Simulation summary

## Ni2In-type CaF₂ (space group P6₃/mmc, hexagonal)
DFT (r2SCAN) results
electron effective mass m*: 0.65 mₑ

## KScSnBr₆ (space group P-31c, trigonal)
r2SCAN+rVV10 results
electron effective mass m*: 27.00 mₑ

## Ca3As2F (space group C2/c)
DFT (r2SCAN) results
electron effective mass m*: 1.30 mₑ

## K₄Na₂BiSb (space group P-6m2, hexagonal)
r2SCAN+rVV10 results
electron effective mass m*: 0.14 mₑ